Relaxed structures from a DFT study of these cases:
- an N vacancy with added OH near the interface of Si3N4 on Si(001)
- an N vacancy near the interface of Si3N4 on Si(001)

They can include metastable forms and reference structures, such as a clean host or a free molecule. Learned potentials proposed many of the starting structures, and made any amorphous part.

A periodic cell (H19N71OSi163, charge +2), relaxed in r2SCAN:
254
Lattice="11.5491 0 0 0 11.5491 0 0.5542 0.4135 28.1478" pbc="T T T"
N 6.852 3.522 0.015
N 11.396 5.014 0.064
Si 6.571 8.942 0.061
N 6.562 10.631 0.121
H 0.107 5.976 0.249
N 4.034 3.93 0.462
N 4.16 0.209 0.57
Si 9.721 0.446 0.802
Si 9.928 4.542 0.972
Si 9.719 8.451 0.981
Si 2.474 3.458 1.142
Si 5.639 3.795 1.21
Si 2.55 11.513 1.239
Si 2.806 7.727 1.314
Si 5.649 11.411 1.415
Si 5.202 7.828 1.542
Si 9.968 2.364 2.212
Si 2.116 5.667 2.331
Si 9.763 6.378 2.366
Si 5.88 5.805 2.502
Si 9.623 10.2 2.479
Si 5.989 1.918 2.573
Si 2.156 9.634 2.571
Si 2.261 1.804 2.698
Si 5.711 9.674 2.926
Si 8.033 2.17 3.713
Si 0.177 6.061 3.69
Si 0.197 2.155 3.781
Si 7.866 6.054 3.762
Si 0.092 9.89 3.758
Si 3.956 5.778 3.874
Si 7.817 9.854 3.947
Si 4.139 1.939 4.044
Si 3.831 9.74 4.211
Si 0.172 4.119 5.099
Si 7.919 4.087 5.104
Si 0.154 7.934 5.129
Si 0.154 0.233 5.18
Si 7.883 0.282 5.21
Si 7.843 7.893 5.229
Si 4.034 3.936 5.288
Si 3.938 7.706 5.306
Si 3.992 0.132 5.477
Si 2.051 4.047 6.549
Si 6.007 4.046 6.543
Si 9.815 4.075 6.503
Si 9.796 7.875 6.54
Si 9.798 0.197 6.581
Si 2.008 7.861 6.597
Si 5.919 7.853 6.583
Si 2 0.219 6.67
Si 6 0.205 6.662
Si 9.796 2.167 7.897
Si 2.039 5.949 7.942
Si 5.952 5.947 7.939
Si 9.794 5.967 7.921
Si 5.955 9.779 7.948
Si 9.79 9.792 7.928
Si 2.023 2.169 7.967
Si 5.96 2.163 7.959
Si 2.052 9.786 7.952
Si 3.991 2.174 9.271
Si 7.891 2.169 9.292
Si 11.669 2.171 9.327
Si 3.994 5.981 9.264
Si 7.866 5.971 9.294
Si 11.694 5.957 9.315
Si 4.003 9.804 9.278
Si 7.866 9.779 9.309
Si 11.699 9.774 9.324
Si 3.999 0.209 10.574
Si 7.87 0.214 10.59
Si 11.697 0.2 10.604
Si 3.983 4.092 10.651
Si 7.859 4.082 10.687
Si 11.693 4.085 10.713
Si 3.998 7.879 10.666
Si 7.844 7.863 10.696
Si 11.704 7.85 10.713
Si 2.084 0.23 11.934
Si 5.924 0.252 11.908
Si 9.783 11.7 11.948
Si 5.895 4.103 12.015
Si 2.091 4.111 12.056
Si 9.774 4.093 12.06
Si 9.762 7.836 12.055
Si 2.098 7.883 12.08
Si 5.899 7.892 12.064
Si 2.13 2.14 13.318
Si 9.796 2.088 13.251
Si 5.859 2.152 13.305
Si 9.764 9.787 13.332
Si 2.05 9.892 13.318
Si 5.941 9.916 13.284
Si 2.114 5.975 13.535
Si 5.894 5.963 13.482
Si 9.742 5.968 13.516
Si 7.84 2.028 14.505
Si 11.731 2.044 14.576
Si 4.003 10.09 14.586
Si 7.838 9.764 14.667
Si 11.676 9.805 14.688
Si 3.984 2.221 14.78
Si 7.786 5.889 14.89
Si 11.701 6.023 14.867
Si 4.037 6.045 14.989
Si 7.831 11.742 15.919
Si 7.871 3.767 16.026
Si 11.597 3.902 15.978
Si 4.099 8.265 15.959
Si 11.592 11.744 16.004
Si 7.742 7.894 16.139
Si 3.939 0.34 16.18
Si 11.801 7.996 16.214
Si 4.094 3.978 16.424
H 9.595 9.8 17.16
Si 9.662 0.678 17.306
Si 9.769 3.15 17.27
Si 9.716 8.305 17.297
Si 1.873 4.074 17.37
Si 2.321 8.608 17.382
Si 1.88 11.678 17.443
Si 5.995 11.712 17.356
Si 5.878 8.553 17.454
Si 6.2 3.249 17.604
N 6.055 10.158 18.17
N 2.078 10.148 18.263
N 6.254 1.568 18.442
N 2.726 7.356 18.536
O 1.373 1.218 18.643
N 5.608 7.408 18.738
N 9.78 3.978 18.864
N 6.661 4.352 18.92
N 1.325 4.552 18.92
H 11.561 7.157 18.933
H 6.818 10.12 18.86
H 6.427 6.868 18.999
N 4.001 5.07 19.417
Si 4.154 6.821 19.398
Si 9.891 11.13 19.445
N 11.115 9.878 19.469
Si 1.335 7.3 19.572
Si 9.809 8.686 19.604
Si 8.22 4.079 19.676
Si 11.306 4.2 19.725
Si 1.233 10.099 19.818
H 4.186 2.323 20.148
Si 5.391 4.342 20.126
N 8.707 10.031 20.103
Si 0.674 1.231 20.164
Si 6.445 1.624 20.184
Si 2.465 4.876 20.288
N 10.577 0.784 20.396
N 5.025 2.664 20.619
N 7.731 2.654 20.64
N 0.51 2.874 20.594
N 1.647 8.689 20.565
H 9.98 1.546 20.703
N 1.739 6.298 20.847
H 4.019 10.232 20.875
N 1.564 11.455 20.899
N 9.305 7.732 20.978
H 6.144 8.674 21.004
N 8.396 5.045 21.092
N 10.96 5.025 21.233
N 4.159 7.114 21.18
N 5.982 0.548 21.486
N 5.777 5.011 21.65
Si 2.59 7.69 21.557
Si 8.361 9.181 21.607
H 6.568 5.647 21.656
Si 9.621 6.137 21.687
N 6.631 9.185 21.74
N 3.104 4.309 21.792
N 4.011 10.361 21.889
Si 11.264 3.458 22.015
Si 8.298 3.591 22.011
Si 4.906 1.716 22.24
Si 4.296 5.655 22.214
N 3.197 1.53 22.341
N 9.783 2.76 22.343
Si 5.715 10.523 22.312
Si 2.662 11.404 22.277
H 11.613 8.765 22.529
Si 2.516 3.062 22.841
H 11.056 11.49 22.801
N 11.324 7.942 23.047
N 2.432 8.054 23.136
N 0.831 2.985 23.181
N 8.983 9.509 23.225
N 9.315 6.386 23.416
N 8.005 3.786 23.707
N 8.241 0.914 23.834
N 5.475 2.016 23.828
Si 9.838 8.058 23.842
N 2.132 10.801 23.848
N 10.917 11.483 23.811
Si 9.12 2.384 23.888
N 4.238 5.903 23.903
Si 1.117 7.399 23.945
N 6.068 10.802 24.003
N 1.375 5.751 24.061
H 4.475 7.899 24.228
Si 9.252 11.05 24.18
N 3.099 3.494 24.364
Si 2.692 9.204 24.361
Si 6.625 0.847 24.465
H 0.618 5.239 24.511
Si 8.409 5.306 24.49
Si 2.837 5.174 24.741
N 4.334 8.79 24.692
Si 11.996 2.713 24.825
Si 0.815 11.507 24.793
N 7.056 6.28 24.875
N 10.291 2.492 25.047
Si 5.511 5.618 25.023
Si 4.477 2.777 25.092
N 1.416 8.393 25.345
Si 5.584 9.738 25.302
N 1.309 1.462 25.52
N 10.108 8.377 25.558
N 5.248 4.12 25.792
N 8.816 10.818 25.848
N 11.962 4.063 25.87
N 9.127 4.857 26.009
N 6.592 0.992 26.189
Si 10.323 3.699 26.242
N 11.9 10.685 26.159
N 3.934 1.701 26.308
N 6.994 8.823 26.27
Si 11.675 9.008 26.284
Si 6.781 7.062 26.441
Si 8.827 9.207 26.359
N 2.821 5.321 26.47
N 4.755 10.559 26.513
N 5.203 6.503 26.556
Si 2.312 1.697 26.942
Si 5.047 0.608 27.007
H 4.075 10.006 27.019
Si 8.02 11.922 27.039
Si 1.419 4.557 27.145
Si 4.445 5.053 27.073
H 10.299 3.227 27.621
Si 8.59 5.063 27.682
N 7.809 6.569 27.675
Si 12.006 11.056 27.84
N 9.058 1.32 27.884
N 2.063 3.167 27.921
H 2.988 8.331 28.029
N 11.611 9.223 28.043
N 2.045 11.867 27.991
H 7.742 2.967 28.114
H 8.392 7.297 28.076
N 8.848 8.99 28.065

A periodic cell (H19N71OSi163), relaxed in r2SCAN:
254
Lattice="11.5491 0 0 0 11.5491 0 0.5542 0.4135 28.1478" pbc="T T T"
N 6.856 3.518 0.02
N 11.397 5.017 0.069
Si 6.573 8.938 0.057
N 6.568 10.627 0.129
H 0.106 5.979 0.255
N 4.037 3.93 0.458
N 4.166 0.216 0.572
Si 9.72 0.442 0.812
Si 9.927 4.543 0.973
Si 9.72 8.443 0.988
Si 2.478 3.462 1.14
Si 5.64 3.794 1.21
Si 2.558 11.519 1.243
Si 2.819 7.731 1.323
Si 5.654 11.411 1.416
Si 5.213 7.831 1.551
Si 9.974 2.364 2.217
Si 2.126 5.67 2.335
Si 9.77 6.374 2.375
Si 5.888 5.805 2.505
Si 9.63 10.195 2.486
Si 5.996 1.919 2.575
Si 2.168 9.64 2.577
Si 2.271 1.811 2.701
Si 5.72 9.678 2.932
Si 8.04 2.172 3.72
Si 0.189 6.064 3.696
Si 0.208 2.16 3.785
Si 7.874 6.054 3.769
Si 0.103 9.893 3.765
Si 3.967 5.782 3.88
Si 4.149 1.943 4.05
Si 7.826 9.856 3.956
Si 3.842 9.745 4.22
Si 0.19 4.122 5.106
Si 7.933 4.088 5.114
Si 0.172 7.937 5.136
Si 0.172 0.238 5.186
Si 7.898 0.284 5.219
Si 7.857 7.894 5.238
Si 4.049 3.941 5.295
Si 3.952 7.711 5.313
Si 4.007 0.137 5.486
Si 9.834 4.079 6.51
Si 9.815 7.878 6.546
Si 9.817 0.202 6.588
Si 2.068 4.051 6.56
Si 6.022 4.051 6.552
Si 2.026 7.865 6.608
Si 5.933 7.858 6.591
Si 2.017 0.223 6.681
Si 6.015 0.209 6.673
Si 9.82 2.172 7.905
Si 5.97 5.954 7.947
Si 9.819 5.97 7.929
Si 9.817 9.796 7.934
Si 2.045 2.174 7.98
Si 5.981 2.168 7.97
Si 2.061 5.954 7.956
Si 2.074 9.791 7.965
Si 5.977 9.781 7.959
Si 4.015 2.181 9.286
Si 7.917 2.177 9.3
Si 11.692 2.178 9.341
Si 4.017 5.985 9.281
Si 7.888 5.979 9.296
Si 11.716 5.961 9.331
Si 4.027 9.807 9.292
Si 7.895 9.78 9.313
Si 11.723 9.777 9.339
Si 4.025 0.215 10.588
Si 7.898 0.216 10.59
Si 11.723 0.205 10.618
Si 4.009 4.096 10.671
Si 7.882 4.094 10.691
Si 11.722 4.09 10.732
Si 4.028 7.884 10.685
Si 7.884 7.867 10.701
Si 11.736 7.854 10.732
Si 2.111 0.241 11.95
Si 5.96 0.259 11.914
Si 5.928 4.105 12.031
Si 9.804 11.71 11.955
Si 2.12 4.114 12.083
Si 9.793 4.112 12.066
Si 9.795 7.832 12.077
Si 2.131 7.875 12.103
Si 5.947 7.888 12.066
Si 9.8 2.105 13.245
Si 2.153 2.141 13.345
Si 5.883 2.15 13.321
Si 9.799 9.796 13.341
Si 2.092 9.895 13.324
Si 5.987 9.915 13.276
Si 5.925 5.969 13.494
Si 2.16 5.976 13.571
Si 9.805 5.97 13.551
Si 7.862 2.039 14.531
Si 11.718 2.1 14.564
Si 4.059 10.091 14.579
Si 7.876 9.788 14.682
Si 11.714 9.828 14.694
Si 4.022 2.235 14.801
Si 7.827 5.881 14.892
Si 11.758 5.981 14.928
Si 4.094 5.999 15.026
Si 4.157 8.254 15.93
Si 11.602 0.244 15.966
Si 7.858 11.756 15.963
Si 7.9 3.774 16.059
Si 11.774 3.881 16.06
Si 7.78 7.896 16.129
Si 3.95 0.329 16.166
Si 11.86 8.008 16.203
Si 4.05 3.973 16.468
Si 9.844 3.196 17.247
H 9.621 9.797 17.174
Si 9.703 0.722 17.339
Si 9.762 8.301 17.276
Si 1.858 0.334 17.427
Si 2.394 8.665 17.352
Si 5.992 11.727 17.37
Si 1.973 3.385 17.538
Si 5.914 8.554 17.455
Si 6.184 3.265 17.613
N 2.11 10.221 18.191
N 6.056 10.157 18.174
N 6.261 1.579 18.44
N 2.792 7.416 18.521
N 5.671 7.396 18.737
O 0.834 0.778 18.784
N 9.813 4.013 18.849
H 6.404 6.694 18.8
H 11.605 7.181 18.869
H 6.805 10.12 18.877
N 6.673 4.341 18.952
N 1.367 4.462 18.951
N 4.046 5.102 19.442
Si 4.198 6.835 19.394
Si 1.378 7.315 19.508
N 11.088 9.873 19.48
Si 9.841 11.111 19.503
Si 9.807 8.649 19.59
Si 8.25 4.053 19.664
Si 11.351 4.184 19.713
Si 1.217 10.104 19.669
N 8.668 9.96 20.073
Si 6.421 1.683 20.193
Si 5.392 4.297 20.184
Si 2.488 4.888 20.235
Si 0.417 1.159 20.291
H 2.47 0.375 20.355
N 1.651 8.738 20.514
N 7.831 2.604 20.612
N 11.922 2.784 20.607
N 10.444 0.561 20.749
N 5.114 2.697 20.71
N 1.754 6.328 20.803
N 1.698 11.505 20.895
N 9.317 7.708 20.987
H 6.125 8.66 21.036
H 3.954 10.106 21.002
H 9.856 1.307 21.131
N 8.417 5.022 21.092
N 10.989 5.015 21.246
N 4.159 7.172 21.182
N 6.011 0.541 21.495
Si 2.572 7.719 21.518
H 6.523 5.79 21.612
Si 8.349 9.147 21.595
N 5.793 5.091 21.671
Si 9.632 6.108 21.68
N 3.086 4.351 21.795
N 6.625 9.169 21.766
Si 11.24 3.459 22.023
Si 8.29 3.572 21.996
N 4.03 10.367 21.984
Si 4.931 1.784 22.165
Si 4.288 5.695 22.199
Si 5.753 10.553 22.31
N 3.212 1.539 22.398
N 9.775 2.76 22.397
Si 2.749 11.428 22.442
H 11.588 8.74 22.472
Si 2.523 3.089 22.829
H 11.019 11.489 22.827
N 11.313 7.953 23.048
N 2.41 8.084 23.112
N 0.831 2.988 23.18
N 8.972 9.504 23.225
N 9.317 6.378 23.421
N 7.985 3.787 23.714
N 5.466 2.015 23.825
Si 9.826 8.054 23.834
N 10.906 11.466 23.841
N 8.237 0.919 23.862
Si 9.099 2.4 23.918
N 4.224 5.929 23.906
Si 1.108 7.408 23.925
N 2.126 10.805 23.923
N 6.08 10.802 24.02
N 1.369 5.765 24.063
H 4.476 7.909 24.227
Si 9.232 11.044 24.185
N 3.087 3.508 24.369
Si 2.687 9.185 24.374
Si 6.607 0.862 24.461
H 0.606 5.253 24.498
Si 8.399 5.303 24.48
Si 2.833 5.186 24.735
N 4.325 8.783 24.722
Si 11.995 2.725 24.82
Si 0.787 11.515 24.831
N 7.053 6.285 24.882
Si 5.503 5.626 25.011
N 10.29 2.492 25.066
Si 4.476 2.779 25.069
N 1.407 8.385 25.345
Si 5.58 9.745 25.304
N 1.29 1.47 25.541
N 10.104 8.371 25.561
N 5.242 4.125 25.785
N 11.96 4.073 25.874
N 8.811 10.81 25.859
N 9.122 4.858 26.011
N 6.591 0.998 26.199
Si 10.324 3.705 26.245
N 11.887 10.678 26.188
N 3.93 1.712 26.309
N 6.992 8.82 26.287
Si 11.669 8.998 26.289
Si 6.777 7.057 26.444
Si 8.826 9.2 26.363
N 2.818 5.328 26.473
N 4.759 10.565 26.523
N 5.2 6.504 26.562
Si 2.311 1.704 26.945
Si 5.045 0.621 27.004
H 4.072 10.016 27.024
Si 8.017 11.92 27.039
Si 1.42 4.564 27.143
Si 4.445 5.052 27.064
H 10.303 3.24 27.629
Si 8.589 5.062 27.68
N 7.801 6.564 27.685
N 9.06 1.312 27.89
N 2.06 3.174 27.928
Si 12.01 11.046 27.862
H 3.001 8.334 28.038
N 2.047 11.871 27.999
H 7.745 2.963 28.117
H 8.387 7.293 28.081
N 8.851 8.983 28.072
N 11.618 9.205 28.056

A periodic cell (H19N71OSi163, charge +2), relaxed in r2SCAN:
254
Lattice="11.5491 0 0 0 11.5491 0 0.5542 0.4135 28.1478" pbc="T T T"
N 6.862 3.518 0.032
Si 6.566 8.937 0.035
N 11.415 4.993 0.1
N 6.581 10.629 0.142
H 0.081 5.977 0.222
N 4.036 3.906 0.47
N 4.165 0.206 0.584
Si 9.726 0.426 0.799
Si 9.93 4.529 0.967
Si 9.715 8.445 0.968
Si 2.477 3.435 1.135
Si 5.639 3.785 1.212
Si 2.556 11.511 1.239
Si 2.809 7.719 1.325
Si 5.656 11.402 1.414
Si 5.208 7.828 1.541
Si 9.963 2.35 2.232
Si 2.122 5.658 2.346
Si 9.763 6.37 2.382
Si 5.878 5.801 2.506
Si 9.624 10.174 2.502
Si 5.995 1.911 2.584
Si 2.155 9.624 2.587
Si 2.264 1.801 2.716
Si 5.711 9.66 2.938
Si 8.033 2.164 3.731
Si 0.181 6.049 3.696
Si 0.202 2.15 3.791
Si 7.866 6.048 3.769
Si 0.089 9.885 3.769
Si 3.961 5.77 3.887
Si 7.81 9.856 3.962
Si 4.145 1.937 4.053
Si 3.829 9.745 4.222
Si 0.173 4.115 5.122
Si 7.921 4.084 5.123
Si 0.157 7.927 5.147
Si 0.157 0.231 5.196
Si 7.888 0.28 5.232
Si 7.847 7.886 5.245
Si 4.038 3.931 5.309
Si 3.951 7.697 5.321
Si 3.996 0.127 5.497
Si 9.819 4.073 6.522
Si 9.803 0.2 6.596
Si 2.056 4.045 6.568
Si 6.014 4.042 6.561
Si 2.013 7.87 6.608
Si 5.926 7.856 6.6
Si 9.798 7.877 6.555
Si 2.002 0.222 6.684
Si 6.004 0.203 6.678
Si 9.802 2.164 7.919
Si 9.798 5.968 7.94
Si 9.803 9.8 7.942
Si 2.029 2.167 7.987
Si 5.964 2.156 7.979
Si 5.954 5.942 7.957
Si 2.049 5.951 7.958
Si 2.063 9.794 7.969
Si 5.964 9.78 7.967
Si 3.998 2.176 9.29
Si 7.896 2.169 9.309
Si 11.674 2.175 9.345
Si 4.001 5.987 9.282
Si 7.87 5.976 9.31
Si 11.698 5.966 9.332
Si 4.013 9.806 9.293
Si 7.881 9.787 9.319
Si 11.706 9.78 9.341
Si 4.006 0.21 10.592
Si 7.873 0.213 10.611
Si 11.709 0.206 10.624
Si 3.989 4.092 10.666
Si 7.862 4.078 10.7
Si 11.705 4.087 10.729
Si 4.009 7.886 10.68
Si 7.861 7.876 10.699
Si 11.72 7.862 10.729
Si 5.927 0.266 11.934
Si 2.094 0.239 11.956
Si 5.902 4.111 12.031
Si 9.789 11.707 11.967
Si 2.103 4.117 12.077
Si 9.778 4.097 12.073
Si 9.773 7.827 12.069
Si 2.113 7.88 12.098
Si 5.922 7.912 12.062
Si 2.143 2.146 13.34
Si 9.799 2.094 13.27
Si 5.85 2.161 13.335
Si 9.763 9.784 13.334
Si 2.057 9.893 13.327
Si 5.938 9.924 13.303
Si 5.931 5.992 13.463
Si 9.779 5.965 13.535
Si 2.142 5.983 13.554
Si 7.835 2.042 14.535
Si 11.737 2.062 14.595
Si 3.997 10.123 14.623
Si 7.839 9.779 14.687
Si 11.678 9.777 14.69
Si 3.984 2.277 14.833
Si 7.808 5.887 14.893
Si 11.732 5.967 14.901
Si 4.103 6.068 14.968
Si 7.828 11.751 15.948
Si 11.721 3.882 16.047
Si 4.12 8.272 15.954
Si 11.545 11.729 15.967
Si 7.896 3.778 16.059
Si 7.76 7.896 16.137
Si 3.897 0.37 16.215
Si 11.817 7.962 16.21
Si 4.117 4.108 16.409
H 9.614 9.782 17.15
Si 9.665 0.694 17.341
Si 9.822 3.175 17.268
Si 9.736 8.29 17.306
Si 2.342 8.564 17.398
Si 5.969 11.737 17.395
Si 2.006 3.845 17.5
Si 5.887 8.552 17.471
Si 1.783 11.618 17.465
Si 6.194 3.281 17.631
H 2.39 2.459 17.867
N 2.048 10.092 18.249
N 6.042 10.161 18.173
N 6.256 1.593 18.437
N 2.748 7.339 18.553
O 1.03 0.935 18.688
N 5.632 7.378 18.724
H 6.395 6.716 18.838
N 9.807 3.998 18.852
H 11.573 7.164 18.947
H 6.748 10.123 18.922
N 6.664 4.345 18.962
N 1.335 4.605 18.963
Si 4.178 6.801 19.417
N 4.025 5.066 19.46
N 11.091 9.869 19.492
Si 9.854 11.109 19.502
Si 1.349 7.26 19.588
Si 9.806 8.661 19.615
Si 8.243 4.052 19.677
Si 11.345 4.189 19.724
Si 1.216 10.089 19.831
N 8.669 9.978 20.09
Si 6.418 1.674 20.215
Si 5.383 4.275 20.207
Si 0.559 1.15 20.257
Si 2.48 4.877 20.306
N 10.475 0.695 20.571
N 7.829 2.602 20.614
N 0.459 2.811 20.593
N 1.645 8.678 20.563
N 5.109 2.678 20.712
H 9.871 1.46 20.862
N 1.762 6.303 20.892
H 3.992 10.211 20.908
N 9.31 7.708 20.992
N 1.534 11.42 20.956
N 8.414 5.022 21.095
H 6.095 8.592 21.099
N 10.981 5.007 21.244
N 4.176 7.143 21.194
N 5.999 0.521 21.492
H 6.531 5.771 21.616
Si 2.601 7.706 21.562
Si 8.334 9.148 21.606
N 5.802 5.071 21.683
Si 9.632 6.105 21.685
N 3.109 4.324 21.829
N 6.612 9.157 21.773
N 3.998 10.35 21.92
Si 11.261 3.441 22.014
Si 8.296 3.569 22.002
Si 4.892 1.751 22.158
Si 4.302 5.67 22.225
Si 5.712 10.533 22.302
Si 2.662 11.411 22.303
N 3.184 1.52 22.382
N 9.786 2.766 22.39
H 11.611 8.742 22.498
Si 2.521 3.054 22.844
H 11.047 11.481 22.814
N 11.327 7.946 23.058
N 2.435 8.058 23.149
N 0.828 2.984 23.193
N 8.973 9.499 23.229
N 9.317 6.375 23.422
N 7.99 3.778 23.717
N 5.453 2 23.817
Si 9.834 8.049 23.832
N 10.91 11.472 23.826
N 8.234 0.91 23.855
Si 9.107 2.386 23.907
N 4.229 5.91 23.926
Si 1.119 7.397 23.944
N 2.134 10.799 23.886
N 6.063 10.793 24.013
N 1.369 5.752 24.082
Si 9.241 11.044 24.173
H 4.461 7.891 24.267
Si 6.601 0.852 24.444
N 3.081 3.487 24.387
Si 2.687 9.203 24.371
H 0.597 5.236 24.491
Si 8.401 5.298 24.478
Si 2.832 5.166 24.743
N 4.321 8.78 24.739
Si 11.988 2.707 24.827
Si 0.807 11.497 24.8
N 7.055 6.276 24.891
Si 5.509 5.605 25.023
N 10.281 2.478 25.076
Si 4.476 2.761 25.067
Si 5.575 9.743 25.3
N 1.413 8.381 25.359
N 1.289 1.454 25.543
N 10.105 8.362 25.564
N 5.248 4.102 25.796
N 11.953 4.051 25.893
N 8.821 10.811 25.858
N 9.121 4.859 26.016
N 6.592 0.985 26.194
Si 10.314 3.697 26.245
N 11.892 10.674 26.174
N 3.933 1.699 26.319
N 6.995 8.816 26.296
Si 11.67 8.994 26.277
Si 6.777 7.048 26.448
Si 8.831 9.199 26.354
N 2.82 5.307 26.487
N 5.206 6.483 26.581
N 4.78 10.548 26.551
Si 2.311 1.689 26.935
Si 5.05 0.611 27.002
H 4.049 10.015 27.002
Si 8.02 11.916 27.025
Si 1.422 4.545 27.148
Si 4.447 5.029 27.067
H 10.265 3.254 27.643
Si 8.587 5.066 27.675
N 7.798 6.565 27.702
Si 12.014 11.033 27.842
N 9.057 1.303 27.904
N 2.059 3.153 27.939
H 2.979 8.314 28.044
N 2.042 11.862 28.008
H 7.736 2.96 28.102
H 8.399 7.295 28.074
N 8.85 8.985 28.071
N 11.617 9.205 28.054
